{"compound": "OH-terminated α-Al2O3(0001) (hydroxylated, 15.3 bridging groups per nm²)", "system": "etch step *Al + *OH + HF(g) + HF(g) → *Al-F + HF(g) + H2O(g) (HF turning OH into H2O, with a second HF as the proton's relay), 1.37 nm^2 surface supercell", "method": "r2SCAN+rVV10", "remark": "the saddle covers only a later part of the step", "O-Al distance at the transition state, a bond that the reaction breaks, longer of two [Å]": 2.24, "minimum possible magnitude of the TS imaginary frequency [cm-1]": 154}